Calculations on a near-interface oxygen interstitial in SiO2/4H-SiC(11-20) (host a-SiO2, depth from interface 1: 0.0 Å, bonded neighbors: 3 Si at q = +2, 2 Si at q = -2) with r²SCAN (remark: one site in one model; shallow levels aren't counted; includes a wider rearrangement of the stack; the defect moves or rebonds away from this site; its depth differs with its charge) yield an equilibrium defect charge at E_F − E_V = 0, referenced to the 4H-SiC valence band of 2 e and an equilibrium charge state at E_F = E_C in 4H-SiC of -2 e.
Calculations on a W atom (in Cl3HOW; bonded to O and 3 Cl, and to 3 O of the surface) of the adsorbed product of the step O-WCl4* + H2O → O-WCl3(OH)* + HCl (earlier: WCl5 binds at O-H and loses Cl as HCl) on hydroxylated α-Al2O3(0001) surface with 15.3 bridging OH groups per nm² (θ = 0.73 nm⁻²) with HSE06 ΔSCF on r²SCAN+rVV10 geometries (remark: not checked against measurements; the product may have lower forms; about the mean of a spin-split line; less sure for a transition metal in a compound) yield a W 4f7/2 binding energy shift relative to W bonded to 6 F in gas-phase WF6 of -7.35 eV.
Calculations on the reaction 2 NiCp(NO)(g) + 3 Al(CH3)3(g) → Ni2Al3(s) + 2 CpH(g) + HCN(g) + 2 CO(g) + 1/2 N2(g) + 6 CH4(g) with rev-vdW-DF2 (remark: this method missed its lab check, putting depositions too far uphill) yield an electronic energy change of the reaction, ΔE of -5.98 eV, a thermodynamic driving force as ΔG of reaction at 200 °C, each gas at 1 bar of -9.45 eV, a thermodynamic driving force as ΔG of reaction at 300 °C, each gas at 1 bar of -10.14 eV and a thermodynamic driving force as ΔG of reaction at 400 °C, each gas at 1 bar of -10.81 eV.
Calculations on C on O's site in rutile GeO2 (P42/mnm) with HSE yield a maximum stable charge state of 6 e.